[r2SCAN] tetragonal Pt₃RhLa₂As₄ (space group P-4m2, No. 115): R(450 nm) = 46 %, R(550 nm) = 46 %, R(633 nm) = 49 %, R(650 nm) = 49 %
[r2SCAN+rVV10] Co2SbTe2 (space group P63/mmc): R(450 nm) = 50 %, R(550 nm) = 44 %, R(633 nm) = 48 %, R(650 nm) = 50 %
[r2SCAN] La4Rh3Au (space group Pmm2): R(450 nm) = 52 %, R(550 nm) = 55 %, R(633 nm) = 55 %, R(650 nm) = 55 %
[r2SCAN] IrCuSn4 (space group I41/amd): R(450 nm) = 58 %, R(550 nm) = 66 %, R(633 nm) = 65 %, R(650 nm) = 64 %
[r2SCAN] MgZrPd2Ga2 (space group P-3m1): R(450 nm) = 49 %, R(550 nm) = 44 %, R(633 nm) = 46 %, R(650 nm) = 48 %
[r2SCAN] EuPdTl2 (space group Cmcm): R(450 nm) = 53 %, R(550 nm) = 58 %, R(633 nm) = 55 %, R(650 nm) = 55 %
[r2SCAN] orthorhombic Sn₂PtIr (space group Pmma, No. 51): R(450 nm) = 50 %, R(550 nm) = 54 %, R(633 nm) = 54 %, R(650 nm) = 54 %
[r2SCAN] rhombohedral Y₈C₃OS₃ (space group R-3m, No. 166): R(450 nm) = 31 %, R(550 nm) = 31 %, R(633 nm) = 29 %, R(650 nm) = 28 %
[r2SCAN] tetragonal Ru₅MgY₂Si₂ (space group P4/mbm, No. 127): R(450 nm) = 45 %, R(550 nm) = 44 %, R(633 nm) = 42 %, R(650 nm) = 42 %
[r2SCAN] Hf3CN2 (space group P-3m1): R(450 nm) = 16 %, R(550 nm) = 68 %, R(633 nm) = 88 %, R(650 nm) = 90 %
[r2SCAN] tetragonal InNi₆Cr (space group P4/mmm, No. 123): R(450 nm) = 62 %, R(550 nm) = 68 %, R(633 nm) = 71 %, R(650 nm) = 70 %
[r2SCAN] orthorhombic SnCuBiS₄ (space group Imma, No. 74): R(450 nm) = 38 %, R(550 nm) = 32 %, R(633 nm) = 29 %, R(650 nm) = 29 %
[r2SCAN] Au5Ga4 (space group I4/m): R(450 nm) = 64 %, R(550 nm) = 65 %, R(633 nm) = 67 %, R(650 nm) = 67 %
[r2SCAN] TaZn2In (space group P4/mmm): R(450 nm) = 49 %, R(550 nm) = 52 %, R(633 nm) = 46 %, R(650 nm) = 45 %
[r2SCAN] tetragonal SnMgSc₆ (space group P4/mmm, No. 123): R(450 nm) = 41 %, R(550 nm) = 47 %, R(633 nm) = 53 %, R(650 nm) = 54 %
[r2SCAN+rVV10] rhombohedral La₈AsSe₄S₃ (space group R-3m, No. 166): R(450 nm) = 18 %, R(550 nm) = 12 %, R(633 nm) = 31 %, R(650 nm) = 39 %